{"formula": "bare silicon (001) surface with a 2×1 reconstruction", "case": "gain peak (mostly the Si-H stretch of SiH bonded to B, C and two Si) in the infrared difference spectrum (after less before, reacting groups only, field normal to the surface, 20 cm-1 line width) of the step BH3(g) → BH2* + H* (at the two atoms of one dimer (bare Si and bare C)), simulation cell of 2.4 nm²", "xc": "r2SCAN+rVV10", "remark": "the product may have lower forms", "harm. freq. [1/cm]": 2098}
{"formula": "hydroxylated α-cristobalite SiO2(101) (single silanols, 4.9 OH/nm²)", "case": "band of the Si-O stretch of OH bonded to Si (one mode per cell) at the reacting site after the step O-SiMe3* + MgCp2 → O-Mg(C5H5)* + Si(C5H5)Me3 (earlier: SiMe3(NMe2) binds at O-H and loses NMe2 as HNMe2), simulation cell of 1.6 nm²", "xc": "rev-vdW-DF2", "remark": "such values missed their lab check in r2SCAN+rVV10; the product may have lower forms", "harm. freq. [1/cm]": 889}
{"formula": "β-Si3N4(0001) with 6.0 NH2 and 6.0 NH per nm²", "case": "band of the scissor of CH2 bonded to C and N (mixed with the antisymmetric deformation of CH3 bonded to N; antisymmetric deformation of CH3 bonded to C; one mode per cell) at the reacting site after the step N-Hf(NH2)(NEtMe)2* + NH3 → N-Hf(NH2)2(NEtMe)* + HNEtMe (earlier: Hf(NEtMe)4 binds at N-H and loses NEtMe as HNEtMe, then NH3 replaces the grafted group's NEtMe with NH2, releasing HNEtMe), 1.5 nm² cell", "xc": "PBEsol", "remark": "such values missed their lab check in r2SCAN+rVV10; the product may have lower forms", "harm. freq. [1/cm]": 1416}
{"formula": "hydroxylated monoclinic HfO2(001), with 7.6 bridging OH per nm²", "case": "band of the antisymmetric Hf-O stretch of O bonded to three Hf (mixed with the Hf-O stretch of O bonded to two Hf; the 3rd highest in wavenumber of 3 such; one mode per cell) at the reacting site after the step O-H* + (O)2HfCl2* → (O)3HfCl* + HCl (earlier: HfCl4 binds at O-H and loses Cl as HCl, then the grafted group loses Cl as HCl to another O-H; one surface proton had also moved), 1.1 nm² cell", "xc": "r2SCAN+rVV10", "remark": "such values missed their lab check in r2SCAN+rVV10; the product may have lower forms", "harm. freq. [1/cm]": 636, "harmonic frequency with H replaced by D [1/cm]": 638}
{"formula": "hydroxylated wurtzite ZnO(0001) (5.6 bridging OH/nm²)", "case": "band of the rock of CH3 bonded to Si (the 3rd highest in wavenumber of 3 such; one mode per cell) at the reacting site after the step O-H* + SiMe3(NMe2) → O-SiMe3* + HNMe2, simulation cell of 1.1 nm²", "xc": "PBEsol", "remark": "such values missed their lab check in r2SCAN+rVV10; the slab has an unscreened polarization field; the product may have lower forms", "harm. freq. [1/cm]": 624}
{"formula": "zinc-blende ZnSe", "sg": "F-43m", "case": "vacancy of Se next to interstitial H, charge -1, C2v symmetry, local vibrational mode: the highest of 3, an asymmetric Zn-H-Zn stretch", "xc": "RPBE at r2SCAN's lattice", "remark": "the cell may be too small; rough, as the stretch pulls hard on its neighbours", "harmonic frequency calculated in the 64-atom host supercell with one k-point [1/cm]": 1498}
{"formula": "pristine Al(111)", "case": "band of the antisymmetric C-H stretch of CH3 bonded to Si (the lower in wavenumber of 2 such; 4 modes per cell) at the reacting site after the step SiMe3(NMe2) → SiMe3* + NMe2*, simulation cell of 1.1 nm²", "xc": "PBEsol", "remark": "such values missed their lab check in r2SCAN+rVV10; the product may have lower forms", "intensity-weighted mean harmonic frequency [1/cm]": 3011}
{"formula": "bare Mo(110)", "case": "loss peak (mostly the symmetric C-H stretch of CH3 bonded to Si) in the infrared difference spectrum (after less before, reacting groups only, field normal to the surface, 20 cm-1 line width) of the step Cl* + SiMe3* → SiMe3Cl (earlier: SiMe3Cl dissociates at its bond to Cl), 1.1 nm² cell", "xc": "r2SCAN+rVV10", "remark": "such values missed their lab check in r2SCAN+rVV10; the product may have lower forms", "harm. freq. [1/cm]": 2993}